First-principles data

crystal  symmetry  method  result
Mg3NF3  Pm-3m  HSE06  calculated smallest valence-to-conduction band separation at the same k-point 5.36 eV
Be2ScF7  C2/c  PBE0  calculated smallest valence-to-conduction band separation at the same k-point 10.33 eV; calculated density 1.95 g/cm3; energy relative to competing phases 11 meV per atom
Cs₂NaSbCl₆ double perovskite  Fm3̄m  HSE06  calculated smallest valence-to-conduction band separation at the same k-point 4.07 eV
Na₄FeO₃  Cc  r2SCAN  calculated smallest valence-to-conduction band separation at the same k-point 1.73 eV
Al₃BC₃  P6₃/mmc  HSE06  calculated smallest valence-to-conduction band separation at the same k-point 3.23 eV
KNaWO4  I-4  HSE06  calculated smallest valence-to-conduction band separation at the same k-point 6.58 eV; calculated density 3.77 g/cm3; energy relative to competing phases 34 meV per atom
YScSe₃  Pnma  r2SCAN+rVV10  calculated smallest valence-to-conduction band separation at the same k-point 1.76 eV
lithium calcium germanate  I4̄  HSE06  calculated smallest valence-to-conduction band separation at the same k-point 5.83 eV
RbScHfO4  P21/m  HSE06  calculated smallest valence-to-conduction band separation at the same k-point 5.78 eV; calculated density 5.22 g/cm3; energy relative to competing phases -13 meV per atom
orthorhombic barium dihydride  -  HSE06  calculated smallest valence-to-conduction band separation at the same k-point 4.42 eV
Cs₄BTe₂I₃  C2/m  HSE06  calculated smallest valence-to-conduction band separation at the same k-point 3.36 eV
TlBa2NbO6  Fm-3m  r2SCAN  calculated smallest valence-to-conduction band separation at the same k-point 2.93 eV